compound	space group	case	functional	result
ZnCaSr	P4/nmm	-	DFT-r2SCAN	lowest principal value of ρ_e-ph at room temperature from r2SCAN with any correction for spin-orbit interaction 25.14 μΩ cm; electron–phonon resistivity ρ_e-ph at room temperature times mass density 82.7 μΩ cm g/cm³
Ti3GeN2	P63/mmc	-	DFT-r2SCAN	lowest principal value of ρ_e-ph at room temperature from r2SCAN with any correction for spin-orbit interaction 41.05 μΩ cm
LaYMg4	F-43m	-	DFT-r2SCAN	lowest principal value of ρ_e-ph at room temperature from r2SCAN with any correction for spin-orbit interaction 67.37 μΩ cm
Na2CdIn	F-43m	spin-orbit: if heavy	DFT-r2SCAN	lowest principal value of ρ_e-ph at room temperature from r2SCAN with any correction for spin-orbit interaction 16.41 μΩ cm; r2SCAN electrical resistivity anisotropy ratio (max/min, including any SOC correction) 1.00; ρ_ph(77 K) from Ziman's formula (r2SCAN, with any SOC correction) 3.59 μΩ cm; temperature coefficient of the phonon-limited resistivity at room temperature (r2SCAN, with any spin-orbit correction) 0.342 % per K; electron Drude lifetime τ_D at room temperature from r2SCAN, with spin–orbit correction if any 10.9 fs; Drude plasma energy at the r2SCAN level, with any correction for the spin-orbit interaction 5.22 eV